Within r2SCAN+rVV10, the band of the N-H stretch of NH bonded to two Si (6 modes per cell) on β-Si3N4(10-10) with 4.5 NH2 and 4.5 NH per nm² (1.3 nm² cell) (remark: not checked against measurements) is found to have an infrared intensity (per cell, field normal to the surface) of 22 km/mol.

The band of the Si-O stretch of O bonded to Hf and Si (mixed with the Hf-O stretch of O bonded to Hf and Si; one mode per cell) at the reacting site before the step Hf-O-H* + HfCl4 → Hf-O-HfCl3* + HCl (earlier: HfCl4 binds at O-H and loses Cl as HCl, then H2O replaces the grafted group's Cl with OH, releasing HCl (three times)) on α-cristobalite SiO2(101) with 4.9 single silanols per nm² (1.6 nm² cell) was studied in PBEsol (remark: not checked against measurements), where its infrared intensity (per cell, field normal to the surface) equals 220 km/mol.

The band of the rock of CH2 bonded to C and N (mixed with the rock of CH3 bonded to C; rock of CH3 bonded to N; the higher in wavenumber of 2 such; one mode per cell) at the reacting site after the step O-H* + Hf(NEtMe)4 → O-Hf(NEtMe)3* + HNEtMe on (2×1)-reconstructed Si(100) surface with each dimer capped by one OH and one H and all OH on the same side of the row (A_cell = 1.2 nm²) was studied in PBEsol (remark: not checked against measurements; the product may have lower forms), where its infrared intensity (per cell, field normal to the surface) equals 6.1 km/mol.

The band of the umbrella of SiH3 bonded to Si (one mode per cell) at the reacting site after the step Si2H6(g) → Si2H5* + H* (at two bonded surface atoms (bare Ge and bare Ge)) on Ge(110) slab with H atoms on the remaining surface sites (A_cell = 1.4 nm²) was studied in r2SCAN+rVV10 (remark: not checked against measurements; this method's intensities are noisy on Si and Ge, and weak ones by twofold or more; the product may have lower forms), where its infrared intensity (per cell, field normal to the surface) equals 32 km/mol.

The band of the rock of CH3 bonded to N (mixed with the antisymmetric deformation of CH3 bonded to N; the highest in wavenumber of 3 such; one mode per cell) at the reacting site after the step O-H* + SiMe2(NMe2)2 → O-SiMe2(NMe2)* + HNMe2 on hydroxylated α-Al2O3(0001), with 15.3 bridging OH per nm² (1.4 nm² cell) was studied in rev-vdW-DF2 (remark: not checked against measurements; the product may have lower forms), where its infrared intensity (per cell, field normal to the surface) equals 4.3 km/mol.